{"formula": "CaMg4Ga2", "sg": "P4_2/mnm", "xc": "isotropic Eliashberg theory in PBEsol", "superconducting Tc within the isotropic approximation to Eliashberg theory [K]": 2.6}
{"formula": "Ga4SnO8", "sg": "C2/m", "xc": "HSE06 hybrid DFT", "net magnetization [μB/atom]": 0.00}